Computed values

Task: estimate the r2SCAN, from the elastic constants result for alpha-Hf2O9P2.
Answer: longitudinal sound velocity vl (polycrystalline average) 5.49 km s⁻¹, polycrystalline transverse sound velocity 3.17 km s⁻¹ and ΘD (elastic) 423 K

Q: What does r2SCAN meta-GGA give for V3Sr5O12Cl(0001) surface (P63/m) (remark: may be polar)?
A: The E_surf is 1.08 J m⁻².

Q: What does r2SCAN meta-GGA give for Ti4BN2 (Cmcm)?
A: The λ × mean-squared phonon energy from r2SCAN (SOC correction included, if any) is 605 meV², the logarithmic average phonon frequency ω_log in r2SCAN, including any spin-orbit correction is 35.3 meV and the pair-breaking current density in the absence of defects is 0.00 MA/cm².

Task: estimate the r2SCAN+U+rVV10 result for Ni2TeO3Cl2(0 0 1) surface (P21/m).
Answer: E_vac − E_VBM 7.64 eV